Ta2NiS6, neutral S vacancy (V_S) (next to 1 Ni) in a sheet, 27-atom cell by hybrid DFT (HSE06) (remark: doubtful) => total spin moment per cell 2 Bohr magnetons
tetragonal CdCsAs (P4/nmm, no. 129), (100) face, 11.5 Å film by HISS => ionization potential (IP) 3.33 eV
orthorhombic CuAuNiCoN (Pmmm, no. 47) by SevenNet-0 (machine-learned potential) => volume per atom 11.6 Å^3/atom
tetragonal Al3Nb5 (I4/mcm, no. 140), (101) face, 11.3 Å film by DFT (PBEsol) => electronic DOS in a window of about ±0.2 eV centered on the Fermi energy 0.919 states/eV per atom
tetragonal Bi2YbO4Br (P4/mmm, no. 123), neutral O vacancy (V_O), 32-atom cell by DFT (r2SCAN) => mean outward displacement of first-shell atoms from the defect site 0.187 Å, maximum host-atom displacement 0.234 Å
cubic ZnCoIrZr (F-43m, no. 216), Mn-on-Ir substitution (Mn_Ir), 1 in 8 by r²SCAN+rVV10 (remark: doubtful: the cells may be in different spin or electronic states, so their differences needn't come from the stated change) => electronic DOS in a window of about ±0.4 eV centered on the Fermi energy 0.511 states/eV per atom, total spin moment per cell 6.21 Bohr magnetons
orthorhombic Al4Au3MgSr2 (C222, no. 21), Pb-on-Al substitution (Pb_Al) (site 1 of 3), 1 in 12 by PET-OMAD-S (machine-learned potential) => ΔE_sub 0.95 eV
tetragonal Ga6Tb (P4/nbm, no. 125), Al-on-Ga substitution (Al_Ga) (5-fold site), 1 in 24 by PET-OMat-S (machine-learned potential) => ΔE_sub 0.19 eV
tetragonal CuPd2Fe (P4/mmm, no. 123) by DFT (r2SCAN) => ΔEf -0.14 eV per atom
rhombohedral MoW7 (R-3m, no. 166), neutral W vacancy (V_W) (site 1 of 3), 32-atom cell by r²SCAN+SOC => electronic DOS in a window of about ±0.4 eV centered on the Fermi energy 0.426 states/eV per atom
orthorhombic Al2Ba3Ge2 (Immm, no. 71), (100) face, 10.8 Å film by DFT (r2SCAN) => electron work function 2.92 eV
Mg2LaSnGe (I4mm) by OFR2 => electronic DOS in a window of about ±0.2 eV centered on the Fermi energy 0.460 states/eV per atom
rutile IrO2, (100) face, 9.0 Å film by DFT (PBEsol) => average nearest-neighbour interatomic distance 1.951 Å, extent of the slab's atomic coordinates along the surface normal 8.695 Å, minimum atomic pair distance r_min 1.939 Å
monoclinic AlSCl (P2_1/m, no. 11), neutral Al vacancy (V_Al), 48-atom cell by r²SCAN+D3(BJ) => total spin moment per cell 1 Bohr magnetons, highest spin moment of any atom 0.354 Bohr magnetons
TbCoC (P42/mmc) by DFT (PBEsol) => electronic DOS in a window of about ±0.4 eV centered on the Fermi energy 2.739 states/eV per atom, spin polarisation of the electronic states near the Fermi level -84.23 %, highest spin moment of any atom 5.958 Bohr magnetons
rhombohedral Li2KAs (R-3m, no. 166), Ge-on-As substitution (Ge_As), 1 in 16 by DFT (r2SCAN) => length of lattice vector a 4.432 Å, cell parameter along the c axis 16.81 Å, average distance from the dopant site to its 6 nearest neighbors 2.613 Å, volume change per atom 0.701 %
cubic AlCoIrMn (F-43m, no. 216), (110) face, 4.1 Å film by DFT (PBEsol) (remark: doubtful) => spin polarisation of the electronic states near the Fermi level 18.75 %
Mg2NiSi (P63/mmc) by DFT (PBEsol) => ΔEf -0.31 eV per atom
orthorhombic La4P4SeS3 (Pmn2_1, no. 31) by PBE0 => calculated band gap 1.38 eV
monoclinic Zn3Cd2Mg3Se8 (Pm, no. 6), Al-on-Zn substitution (Al_Zn) (site 2 of 3), 1 in 6 by N12 (remark: doubtful: it includes the strain energy of another functional's geometry) => ΔE_sub 1.11 eV
rhombohedral MnCa2I6 (R-3, no. 148) by hybrid DFT (HSE06) => calculated band gap 4.12 eV
orthorhombic FeSO4 (Pnma, no. 62) by LC-ωPBE => calculated largest spacing between adjacent energy levels near the Fermi level 10.08 eV, calculated occupied-unoccupied gap 10.08 eV, highest spin moment of any atom 3.562 Bohr magnetons; vs measured: FeSO4 (CrVO4 type, Cmcm): ordered moment 4.1 μB (for Fe)
orthorhombic Mn4MoV3 (Pmmm, no. 47) by DFT (r2SCAN) => volume per atom 12.1 Å^3/atom
tetragonal Ga5YLa4 (P4/mmm, no. 123), (101) face, 10.8 Å film by HSE12s => calculated band gap 0.00 eV